DFT results

Task: estimate the DFT-LDA result for Cr4Ru8Be3Sn (space group Pm-3m).
Answer: magnetic moment 0.12 μB/atom

Task: estimate the GGA-PBEsol result for a thin (110)-oriented layer of Au2GaZr (roughly 9 Å in thickness, outermost Au sites occupied by Pd).
Answer: computed band gap 0.00 eV